DFT results

* MnFe₂SiN₄ (space group Pmn2₁, orthorhombic): r2SCAN formation enthalpy -0.56 eV/atom
* Ba₂Be₃O₅ (space group P-42₁m, tetragonal): r2SCAN formation enthalpy -2.81 eV/atom
* KLa₃GeS₃ (space group R3m, rhombohedral): r2SCAN+rVV10 formation enthalpy -1.92 eV/atom
* Mn₂OCl₂ (space group F222, orthorhombic): r2SCAN formation enthalpy -1.67 eV/atom